Computed values

| Compound | Space group | Theory | Calculated E_gap [eV] |
|---|---|---|---|
| AgBi3O10P2 | P1 | HSE06 | 3.72 |
| MnCa3Br2Cl6 | C2/m | HSE06 | 5.32 |